Computed values

Crystal, System, Functional, Remark, Mean bond distance from O to its 3 nearest-neighbor cations at the surface the polarization points away from [Å], "avg. O Bader charge (bound to 3 cations, negative polar face) [e]", Average M–(μ_3-OH) bond length at the P− surface [Å], "avg. Bader partial charge of OH (bound to 3 cations, negative polar surface) [e]"
a free-standing (0001) film of 6 cation layers cut from wurtzite (P63mc) ZnO, "2×2 cell, with 1 × (Cl⁻ added on the positive face and H⁺ added on the negative face) per 36 Å² cell", r2SCAN+rVV10, not checked against measurements, 1.87, -1.23, 2.03, -0.64